Simulation summary

## GeScGaTe4, sheet
DFT (r2SCAN) results
density of states within about 0.2 eV of the Fermi energy: 0.373 states/eV per atom

## L12 AlCo3, +1.5% biaxial strain in the (001) plane
PBEsol+SOC results
density of states within about 0.2 eV of the Fermi energy: 1.590 states/eV per atom
maximum atom-resolved spin moment: 1.382 μ_B
largest orbital moment magnitude on any atom: 0.108 μ_B

## TiTaSTe3 [No. 156]
MS-PBEl results
density of states within about 0.2 eV of the Fermi energy: 0.607 states/eV per atom

## MnAu3In [No. 11]
DFT-PBEsol results
density of states within about 0.2 eV of the Fermi energy: 0.315 states/eV per atom
spin polarisation of the electronic states near the Fermi level: -7.03 %
maximum atom-resolved spin moment: 3.945 μ_B